Calculated properties

Within r2SCAN meta-GGA, N_O point defect close to the interface of amorphous SiO2 on amorphous InGaZnO4 (0.8 Å into the amorphous InGaZnO4 from interface 1, at a site bonded to 1 Ga + 1 In + 1 Si, Fermi level at the VBM of amorphous InGaZnO4, against N2 molecules and O2 molecules) (remark: one site in one model; includes a wider rearrangement of the stack; not converged with the cell's size; an unsure charge correction; not checked against measurements) is found to have an E_f (q = +5) of -1.97 eV and an E_f (q = +4) of 0.04 eV. Within RPBE//rev-vdW-DF2, CCHCH2CHCCHCHC* on Pt(111) (remark: the same calculation in rev-vdW-DF2 missed its lab check) is found to have a formation energy relative to CH4(g) and H2(g) of 10.74 eV. Within rev-vdW-DF2, SiH3SiH2 on the (0001) surface of ruthenium precovered with 11.8 fluorine atoms per nm² (1.02 nm² cell) (remark: this method missed its lab check on clean surfaces; an adsorbed state may be short-lived) is found to have a formation energy relative to SiH4(g) and H2(g) of -1.41 eV. CF3C(O)O* on Rh(100) was studied in RPBE//rev-vdW-DF2 (remark: the same calculation in rev-vdW-DF2 missed its lab check), where its ΔE_form (ref. H2O(g), CH4(g), HF(g), H2(g)) equals 5.00 eV. Within rev-vdW-DF2, the cyclic adsorbate cyclo[CH2CH2CH2CH2CH] on an Ir(100) slab (remark: this method missed its lab check) is found to have a formation energy relative to CH4(g) and H2(g) of 3.00 eV. Within RPBE//rev-vdW-DF2, SiH3SiH2 on the Ni-terminated (100) surface of δ-Ni2Si (axes b < a < c) bearing 5.7 Cl atoms per nm² (1.05 nm² cell) (remark: the same calculation in rev-vdW-DF2 missed its lab check on clean surfaces; the layer rearranges into a higher form than its reference, and a lower one may exist; an adsorbate has partly split) is found to have a formation energy relative to SiH4(g) and H2(g) of -0.17 eV. CH3C(CH2)CH2 on Al/Cu-terminated θ-CuAl2(101) was studied in r2SCAN+rVV10//rev-vdW-DF2 (remark: the same calculation in rev-vdW-DF2 missed its lab check; the surface itself rearranges), where its formation energy relative to CH4(g) and H2(g) equals 3.35 eV. Within r2SCAN meta-GGA, interstitial H near the interface of amorphous La2O3 on amorphous SiO2 (1.6 Å into the amorphous La2O3 from interface 2, bonded to 1 La + 1 O at charge +1, bonded to 3 La at charge -1, Fermi level at the VBM of amorphous La2O3, against H2 molecules) (remark: one site in one model; not checked against measurements) is found to have an E_f (q = +1) of -2.60 eV and an E_f (q = -1) of 2.32 eV. an O vacancy near the interface of HfO2/SiO2 on Si(001) (model 2) (3.1 Å into the amorphous HfO2 from interface 3, the second interface of SiO2 with HfO2, at a site bonded to 3 Hf, Fermi level at the VBM of Si, against O2 molecules) was studied in HISS (remark: one site in one model; a nearby site is lower; a lower state of another sort isn't counted; includes a wider rearrangement of the stack; not converged with the cell's size; a lower structure may be missing; not checked against measurements), where its E_f (q = +2) equals 4.31 eV. Within HSE06 hybrid DFT, interstitial O near the Si(001)/Si4O5N2 interface (2.7 Å into the amorphous Si4O5N2 from interface 1, bonded to 1 N + 1 Si at charge 0, bonded to 2 Si at charge -2, Fermi level at the VBM of Si, against O2 molecules) (remark: one site in one model; not converged with the cell's size; not checked against measurements) is found to have an E_f (q = -1) of 0.63 eV. an O monovacancy near the interface of ZnO(11-20) capped with amorphous Al2O3 (0.5 Å into the amorphous Al2O3 from interface 1, at a site bonded to 2 Al + 1 Zn, Fermi level at the VBM of ZnO, against O2 molecules) was studied in r2SCAN meta-GGA (remark: one site in one model; a lower structure may be missing; not checked against measurements), where its E_f (q = +2) equals 0.98 eV. Within RPBE//rev-vdW-DF2, Hf(HCl)Cp(NH) adsorbed on Hf/N-terminated HfN(100) (remark: the same calculation in rev-vdW-DF2 missed its lab check; some starts fell apart, so it may be short-lived) is found to have a formation energy (reference states: Hf(s), CH4(g), HCl(g), NH3(g), H2(g)) of 5.78 eV. Within optB88-vdW//rev-vdW-DF2, Zr(CH2)(CH3) on aluminum-terminated D0₂₃-structured ZrAl3(110) (remark: the same calculation in rev-vdW-DF2 missed its lab check) is found to have a ΔEf (vs. Zr(s), CH4(g), H2(g)) of 0.62 eV. interstitial-type O defect near the boundary of non-crystalline HfO2 on non-crystalline InGaZn4O7 (1.0 Å into the amorphous InGaZn4O7 from interface 2, bonded to 2 O at charge +2, bonded to 2 Hf + 1 Zn at charge -2, Fermi level at the VBM of amorphous InGaZn4O7, against O2 molecules) was studied in HSE06 hybrid DFT (remark: one site in one model; not converged with the cell's size; its depth differs with its charge; not checked against measurements), where its E_f (q = -1) equals 3.35 eV. Within optB88-vdW//rev-vdW-DF2, CH3C(CH3)N adsorbed on the Al-terminated NiAl(100) surface (remark: the same calculation in rev-vdW-DF2 missed its lab check) is found to have a ΔE_form with CH4, NH3 and H2 gases as the energy reference of 0.87 eV. Within HISS, Zn_Al point defect close to the interface of amorphous Al2O3 on amorphous InGaZn4O7 (1.9 Å into the amorphous Al2O3 from interface 2, at a site bonded to 5 O, Fermi level at the VBM of amorphous InGaZn4O7, against hcp Zn and fcc Al) (remark: one site in one model; not converged with the cell's size; a hybrid's energy for a metal is a doubtful reference; not checked against measurements) is found to have an E_f (q = 0) of 6.75 eV and an E_f (q = -1) of 7.66 eV.